DFT results

| Formula | Space group | Theory | Remark | Calculated band gap [eV] |
|---|---|---|---|---|
| Na$_{4}$Ga$_{3}$Ge$_{3}$O$_{12}$(OH) | P6$_{3}$ | DFT-HSE06 | - | 3.56 |
| KDySiO4 | Pnma | DD-RSH-CAM | 4f levels left out | 8.06 |